Computed values

- amorphous indium silicon oxide (In0.95Si0.05O1.525): r2SCAN (remark: a learned potential made the glass) static dielectric constant 14.8